Computed values

TASK on r²SCAN geometries predicts that InGaZnO4:Ce (R3m, 25% substitution on the Ga site, [Ce] = 3.1×10²¹ cm⁻³) (crystal with Ga and Zn in separate layers, periodic array of neutral dopants, at the undoped r2SCAN lattice, no spin-orbit coupling) (remark: not checked against measurements; dopant states pin the Fermi level, so the carrier count is an estimate) has a mean energy of the second-lowest minority-spin Ce f level in the conduction band (above the valence band edge) of 4.79 eV, a bottom of the second-lowest minority-spin Ce f level in the conduction band (above the valence band edge) of 4.40 eV, a top of the second-lowest minority-spin Ce f level in the conduction band (above the valence band edge) of 5.49 eV, a filling of the second-lowest minority-spin Ce f level in the conduction band of 0.0 % and a share on Ce of the second-lowest minority-spin Ce f level in the conduction band of 92 %.
HSE06 ΔSCF on r²SCAN+rVV10 geometries predicts that an O atom (in C2H4O; bonded to C, and to Si of the surface) of reacted MeCHO (inserted into a surface Si-Si bond) on Si(100)-(2×1) with two Cl atoms per dimer, one at each end (coverage 0.85 per nm²) (remark: other products may be lower) has an O 1s core-electron binding energy (CEBE) from the adsorbate-free substrate's vacuum level on a scale anchored to one measured line of 537.18 eV.